Calculated properties

Formula; Space group; Method; DOS near EF (about ±0.2 eV) [states/eV per atom]
monoclinic NbVW2; P2/m; GGA-PBEsol; 0.782